Calculated properties

Crystal & System & Theory & Mean bond length from Ni to the ligand's thiol S [Å] & Average Ni–O$_w$ bond distance [Å] & Number of solute–H···OH₂ hydrogen bonds to the outer waters & Count of accepted hydrogen bonds from outer-sphere water \\
\hline
aqueous [Ni(CH3S)(H2O)5]⁺ & octahedral, triplet, ligand bound by 1 thiol S; ligand, in any protonation state: methanethiolate & B3LYP-D4/C-PCM with 12 explicit outer waters & 2.422 & 2.136 & 10 & 6 \\